Simulation summary

trigonal Sn<sub>2</sub>GeSTe<sub>2</sub> (P3m1, #156) (at 2 GPa) was studied in PET-MAD-S 1.6 (machine-learned potential), where its mean phonon thermal conductivity κ<sub>ph</sub> at a temperature of 300 K equals 1.161 W m-1 K-1, its basal-plane (⊥ c) lattice thermal conductivity at T = 300 K equals 1.237 W m-1 K-1, its c-axis phonon thermal conductivity κ<sub>ph</sub> at T = 300 K equals 1.009 W m-1 K-1 and its directionally averaged lattice thermal conductivity at 300 K without isotope scattering equals 1.164 W m-1 K-1.
cubic PdCuSn<sub>2</sub> (Fm-3m, #225) was studied in vdW-DF2, where its DOS near E<sub>F</sub> (about ±0.2 eV) equals 0.507 states/eV per atom, its average Fermi velocity equals 8.279 10⁵ m/s, its C<sub>11</sub> equals 60.62 GPa, its C<sub>12</sub> equals 51.94 GPa and its C<sub>44</sub> equals -4.86 GPa.
triclinic InAu<sub>2</sub>AsTe<sub>4</sub> (P1, #1) was studied in LDA+SOC (remark: doubtful: the gap is so narrow that the bands may be crossed or inverted), where its calculated band-gap energy equals 0.09 eV.
rhombohedral LaCuGa<sub>2</sub> (R-3m, #166) (on the lattice of LaAuGa2) was studied in HSE12s, where its frequency of the lowest Γ-point optical mode (negative values denote imaginary frequencies) equals 84.21 cm⁻¹.
Within r2SCANh, trigonal HgZn<sub>5</sub>S<sub>3</sub>Se<sub>3</sub> (P3m1, #156) is found to have a calculated lowest direct bandgap of 1.863 eV.
Within GGA-PBEsol, LaAg3Ga (I4mm) is found to have a C<sub>33</sub> of 112.9 GPa, a C<sub>44</sub> of 32.32 GPa, a direction-averaged ω<sub>p</sub> of 4.743 eV, an unscreened plasma energy in the basal plane of 4.638 eV, a bare c-axis plasma frequency ω<sub>p</sub>,c of 4.946 eV and a direction-averaged ρλ of 12.05 10⁻¹⁶ Ω m².
ScZr2Al (I4/mmm) was studied in TM, where its DOS near E<sub>F</sub> (about ±0.2 eV) equals 1.105 states/eV per atom and its average Fermi velocity equals 3.158 10⁵ m/s.
orthorhombic CaMgInZn<sub>2</sub> (F222, #22) was studied in GGA-PBEsol, where its calculated band-gap energy equals 0.00 eV.
Within GGA-PBEsol, trigonal SrMn<sub>2</sub>Sb<sub>2</sub> (P-3m1, #164) (remark: not the ground state; without LO-TO splitting) is found to have a highest phonon wavenumber at q = 0 (without LO–TO splitting) of 241 cm⁻¹.
Within HSE12s, hexagonal ZrMoSi (P-62m, #189) is found to have a calculated band-gap energy of 0.00 eV.
tetragonal Rb<sub>2</sub>CaCl<sub>2</sub>Br<sub>2</sub> (I4/mmm, #139) was studied in HSE (remark: without LO-TO splitting), where its highest phonon wavenumber at q = 0 (without LO–TO splitting) equals 281 cm⁻¹.
Within GGA-PBEsol, Rb2LuScS4 (P2/m) (remark: without LO-TO splitting) is found to have a highest phonon wavenumber at q = 0 (without LO–TO splitting) of 290 cm⁻¹.